Computed values

## Hg2SnSe4 [I-4]
r²SCAN + SOC results
remark: The undoped crystal's own electrons and holes change the coefficient by 10 μV/K or more up to 10¹⁸ per cm³ at 600 K and up to 10¹⁹ at 900 K, and the second set's often at heavier doping and lower temperature too. Those values, of which some even have their sign reversed, hang on the gap, and on giving electrons and holes the same relaxation time. r2SCAN usually makes a gap too narrow. HSE06 gives these bands a gap of 0.91 eV
σ$_{aa}$/τ at zero doping and T = 300 K: 7.1e-05 ×10¹⁸ per Ω m s
σ$_{aa}$/τ at zero doping and T = 600 K: 0.027 ×10¹⁸ per Ω m s
σ$_{aa}$/τ at zero doping and T = 900 K: 0.25 ×10¹⁸ per Ω m s
undoped electrical conductivity over relaxation time along the c axis at 300 K: 5.6e-05 ×10¹⁸ per Ω m s
undoped electrical conductivity over relaxation time along the c axis at 600 K: 0.022 ×10¹⁸ per Ω m s
undoped electrical conductivity over relaxation time along the c axis at 900 K: 0.22 ×10¹⁸ per Ω m s

## ordered In$_{0.5}$Ga$_{0.5}$S [I4/mcm]
HSE06 + SOC results
σ$_{aa}$/τ at zero doping and T = 300 K: 0.61 ×10¹⁸ per Ω m s
σ$_{aa}$/τ at zero doping and T = 600 K: 1.7 ×10¹⁸ per Ω m s
σ$_{aa}$/τ at zero doping and T = 900 K: 3.1 ×10¹⁸ per Ω m s
undoped electrical conductivity over relaxation time along the c axis at 300 K: 2.9 ×10¹⁸ per Ω m s
undoped electrical conductivity over relaxation time along the c axis at 600 K: 8.8 ×10¹⁸ per Ω m s
undoped electrical conductivity over relaxation time along the c axis at 900 K: 17 ×10¹⁸ per Ω m s

## β-LaS$_2$
r²SCAN + SOC results
remark: The undoped crystal's own electrons and holes change the coefficient by 10 μV/K or more up to 10¹⁸ per cm³ at 900 K, and the second set's often at heavier doping and lower temperature too. Those values hang on the gap, and on giving electrons and holes the same relaxation time. r2SCAN usually makes a gap too narrow. HSE06 gives these bands a gap of 1.30 eV
intrinsic σ/τ at 600 K: 0.00099 ×10¹⁸ per Ω m s
intrinsic σ/τ at 900 K: 0.032 ×10¹⁸ per Ω m s

## PrAgPb [P63mc]
HSE results
intrinsic σ/τ at 300 K: 56 ×10¹⁸ per Ω m s
intrinsic σ/τ at 600 K: 56 ×10¹⁸ per Ω m s
intrinsic σ/τ at 900 K: 58 ×10¹⁸ per Ω m s